When a C atom (in CH3; bonded to 3 H, and to 2 Ru of the surface) of reacted AlMe2(OiPr) (split into C4H10AlO (on Al and Ru) and CH3 (on Ru)) on bare RuAl(110) surface (adsorption density 1.00 nm⁻²) is calculated with r²SCAN on r²SCAN+rVV10 geometries (remark: other products may be lower), the ground-state Bader charge of C is -0.37 e, the net Bader charge of the core-ionized carbon atom, core-hole charge included is -1.12 e and the core-hole-induced increase in the adsorbate's Bader electron count (overestimates CT) is 0.70. We ran r²SCAN+rVV10 on In_3 cluster on the clean AlN(10$\bar{1}$0) surface (lowest in energy among the flat-lying isomers) and found that its closest In···In contact within the cluster is 2.89 Å, its d$_{min}$(N_surf) is 2.28 Å, its cluster charge by Bader (QTAIM) partitioning is 0.34 e, its Σm_Hirshfeld over the cluster atoms (spin only) is 0.5 Bohr magnetons and its cluster–support adhesion energy, E$_{adh}$ (gas-phase cluster fixed in the adsorbed geometry as reference, positive for binding) is 4.66 eV. We ran PBEsol ΔSCF on r²SCAN geometries on boron at the carbon position in 4H-SiC (4H polytype, charge -1, on the C site with 4 Si at 1.89 Å, atom: B with 4 Si at 1.91 Å, part of the defect) (remark: such values missed their lab check, which had only other elements) and found that its B 1s binding energy minus that of boron substituting for silicon in charge state -1 is -3.67 eV. When a C atom (bonded to 3 H and Si; one of 3 alike) of intact adsorbed SiMe3(NMe2) on α-cristobalite SiO$_2$(101) slab with a surface F density of 4.9 atoms/nm² (adsorption density 0.61 nm⁻²) is calculated with PBEsol ΔSCF on r²SCAN+rVV10 geometries (remark: not checked against measurements), the XPS chemical shift of C 1s with respect to C bonded to 3 H and one Si in gaseous (dimethylamino)trimethylsilane is 0.73 eV. We ran r²SCAN+rVV10 on the reaction HfCl4 → HfCl3* + Cl* at a full inhibitor layer of (dimethylamino)trimethylsilane (bound by SiMe3(NMe2) → SiC3H9* + C2H6N*; 1.3 per nm²) on clean C54-TiSi$_2$(001) (cell footprint 1.57 nm²) (remark: not checked against measurements; the inhibitors move aside, over an unknown barrier; the slab has a lower form; the top may be a constrained point on the way into the layer) and found that its E$_{TS}$ relative to the separated reactants is -0.45 eV and its inhibitor-induced shift in transition-state energy (inhibited minus uninhibited surface, each at its best site) is 2.95 eV. We ran r²SCAN on the Σ3 (112)[1-10] symmetric tilt grain boundary in bcc Fe (remark: not checked against measurements) and found that its single-crystal cleavage work parallel to the boundary planes is 5.14 J m⁻². We ran CCSD(T)//ωB97X-D3(BJ) on the reaction AuCl$_3$(g) → AuCl$_2$(g) + Cl(g) (remark: not checked against measurements) and found that its D_0 is 1.31 eV. We ran LAK on r²SCAN geometries on a Zn atom (bonded to 4 O; 3.72 Å from the defect) (the lower in coupling of 2 such) at an O vacancy holding two H (charge +2; as one H on metal and a hydroxyl; the missing O was bonded to 2 Ga and 1 Zn; nearest metals Ga at 1.4 Å, Zn at 1.9 Å, Ga at 2.3 Å, Zn at 3.6 Å and Zn at 3.6 Å) in amorphous Ga-Zn oxide (Ga:Zn = 1:5) (remark: such values missed their lab check; a learned potential made the glass; includes a lasting rearrangement of the glass) and found that its C_Q(⁶⁷Zn) is -16.8 MHz. When a free-standing (111) film of 4 cation layers cut from polar orthorhombic (Pca21) HfO2 (polar axis c, with 1 × (F⁻ added on the positive face and O replaced by F on the negative face) per 45 Å² cell) is calculated with r²SCAN+rVV10 (remark: the same calculation in HSE06 missed its lab check; the k-mesh can miss a band edge), the IP (bulk VBM, P⁺ surface) is 7.92 eV and the ionisation energy from the bulk band edge (polarisation's negative face) is 7.34 eV. We ran harmonic transition-state theory on r²SCAN+rVV10//rev-vdW-DF2 on the reaction SiH3* → SiH2* + H* on Ni/Si-terminated NiSi(010) (axes b < a < c) (remark: the same calculation in rev-vdW-DF2 missed its lab check on barriers; a pose with a barely broken bond is lower) and found that its decadic logarithm of the forward rate coefficient in s⁻¹ at 200 °C is 9.1, its decadic logarithm of the forward rate coefficient in s⁻¹ at 300 °C is 9.7 and its decadic logarithm of the forward rate coefficient in s⁻¹ at 400 °C is 10.1. We ran HSE06 on r²SCAN+rVV10 geometries on Y substituting for Hf at the 180° domain wall on (100) in ferroelectric orthorhombic (Pca2_1) HfO$_2$ (tetragonal mode preserved across the wall, polar layers in registry, charge state -1, defect at (0.5, 0, 0.5) in the nonpolar parent cell, one defect per 51 Å² of wall) (remark: not checked against measurements; uncorrected for its images' field, which can attract the wall) and found that its unsigned energy difference of the defect between the two domains is 0.004 eV. We ran rev-vdW-DF2 on oxygen replacing one cobalt atom in the outermost layer of the (110) surface of CoSi$_2$ terminated by cobalt and silicon (O displaced from the lattice site after relaxation) and found that its height of the oxygen atom over the uppermost atoms of the pristine surface is 0.89 Å, its Δr(O) relative to the lattice site is 1.57 Å, its minimum O–Si interatomic distance is 1.72 Å, its net Bader charge of O is -1.56 e and its max. host atom displacement is 0.47 Å. We ran r²SCAN-D4//ωB97X-D3(BJ) on the gas-phase ion-pair formation e⁻ + SiMe3(nBu) → SiMe2(nBu)⁺ + CH3⁻ + e⁻ (remark: not checked against measurements) and found that its thermodynamic energy threshold E$_{thr}$ at 0 K is 9.57 eV. When an O atom (bonded to 1 In and 2 Zn; 3.49 Å from the defect) at an O vacancy (charge 0; the missing O was bonded to 1 In and 2 Zn; nearest metals In at 2.0 Å, Zn at 2.2 Å, Zn at 2.6 Å, Ga at 3.1 Å and Ga at 3.3 Å) in a-InGaZnO$_4$ (low density, 4.75 g/cc) is calculated with r²SCAN (remark: such values missed their lab check; a learned potential made the glass; includes a lasting rearrangement of the glass), the ¹⁷O quadrupolar coupling constant C_Q is 6.09 MHz and the asymmetry parameter of the nuclear quadrupole interaction is 0.10. We ran optB88-vdW//r²SCAN+rVV10 on the reaction AlEt3 → AlEt2* + Et* (AlEt3 = triethylaluminium) at a full inhibitor layer of aniline (bound by aniline → C6H6N* + ½ H2; 2.0 per nm²), less one molecule per cell, on clean W(110) surface (cell footprint 1.48 nm²) (remark: not checked against measurements) and found that its ΔE, separated reactants → adsorbed products is -2.61 eV. We ran LAK on Ba$_2$BiSb$_2$ (Immm, no. 71) (r2SCAN-relaxed structure, a < b < c) (remark: without dispersion, so weakly bound layers or chains may lie too far apart) and found that its Sharvin conductance per unit area through the (111) plane is 0.286 ×10¹⁵ S/m².